Calculated properties

BaSrSn [Pnma] was studied in r²SCAN, where its isochoric specific heat at 298 K equals 0.215 J/(g K). Ba5Ti2N6 [P-1] (600 K) was studied in r²SCAN, where its lattice thermal conductivity equals 0.87 W/(m K), its isotopically pure lattice thermal conductivity equals 0.87 W/(m K), its lattice thermal conductivity in 100 nm grains equals 0.82 W/(m K), its lattice thermal diffusivity equals 0.45 mm²/s, its isochoric heat capacity equals 1.96 MJ/(m³ K) and its heat capacity weighted anharmonic linewidth percent of frequency equals 8.0. P-type carriers in cubic perovskite rubidium magnesium fluoride [Pm-3m] was studied in HSE06+SOC, where its Seebeck coefficient at 600 K (doping 1e+18 per cm³) equals 890 μV/K, its Seebeck coefficient at 600 K (doping 1e+19 per cm³) equals 691 μV/K, its Seebeck coefficient at 600 K (doping 1e+20 per cm³) equals 493 μV/K and its Seebeck coefficient at 600 K (doping 1e+21 per cm³) equals 297 μV/K. Within r²SCAN, scandium niobate (ScNbO4) [Pnc2] (300 K) is found to have a frequency below which heat is carried (50%) of 82 cm-1 and a frequency below which heat is carried (90%) of 233 cm-1. Within r2SCAN+SOC, electrons in MgMoO4 [C2/c] is found to have a Seebeck coefficient at 600 K (doping 1e+18 per cm³) of -709 μV/K, a Seebeck coefficient at 600 K (doping 1e+19 per cm³) of -510 μV/K, a Seebeck coefficient at 600 K (doping 1e+20 per cm³) of -314 μV/K and a Seebeck coefficient at 600 K (doping 1e+21 per cm³) of -132 μV/K. Pb2LuAl3O8 [Pn-3m] was studied in r²SCAN, where its theoretical least direct gap with spin-orbit coupling equals 3.10 eV. Within r²SCAN, ordered W0.5Mo0.5 [Cmmm] (remark: In frozen waves, with the same functional and other k-points, the mode nearest to the one at 152 cm⁻¹ lies at 140, so that frequency is doubtful) is found to have a percent change of axes for 1 percent of volume (a) of 0.33, a percent change of axes for 1 percent of volume (b) of 0.33 and a percent change of axes for 1 percent of volume (c) of 0.34. Within r²SCAN, Tl2Zr3OF12 [R-3m] (300 K) is found to have a frequency below which heat is carried (50%) of 88 cm-1 and a frequency below which heat is carried (90%) of 355 cm-1.